Calculated properties

r²SCAN run on ScMn2Pd9 [P4/mmm] finished: V/N = 15 Å³/atom
r²SCAN run on Ba7Bi8O24 [Pm-3m] finished: V/N = 17 Å³/atom
r2SCAN+rVV10 run on K₂Ag₂ThSe₄ [C2/m] finished: V/N = 27 Å³/atom
r²SCAN run on CaCoGe [P4/nmm] finished: V/N = 19 Å³/atom